Compound; Symmetry; Theory; Formation energy [eV atom⁻¹]
ScFe3Co8Ga4 intermetallic; R-3m; DFT (r2SCAN); -0.25
Sc3Cu2Ga7 intermetallic; R-3m; DFT (r2SCAN); -0.45
Fr5ClF4; C2/m; r²SCAN+rVV10; -2.68
Cr4GeAsN2; P-6m2; DFT (r2SCAN); -0.39
LaRh2Zn3; P6/mmm; DFT (r2SCAN); -0.57
lithium plutonium silver antimonide LiPuAg2Sb2; P-3m1; DFT (r2SCAN); -0.55
cesium silver plutonium iodide Cs2AgPuI6; C2/m; r²SCAN+U; -1.41
Sr2RhPtSn4 intermetallic; Amm2; DFT (r2SCAN); -0.74